DFT results

a-InGaZnO (In:Ga:Zn = 2:1:3), Zn atom (with a share of the trapped electrons; neighbours O at 2.00, 2.06 and 2.16 Å; nearest metal Ga at 2.45 Å; 2.4 Å from the defect) at an O vacancy holding one H (charge -1; as H on metal; the missing O was bonded to 2 In and 2 Zn; nearest metals In at 2.2 Å, In at 2.3 Å, Zn at 2.4 Å, Ga at 2.9 Å and Zn at 3.0 Å) by r²SCAN (remark: a learned potential made the glass; it may ionize in a larger cell; metals trap two of the electrons, and in HSE06 such forms are almost never as stable as charge +1) → gain of s electrons in the atom's sphere (relative to the same atom without the defect) 0.13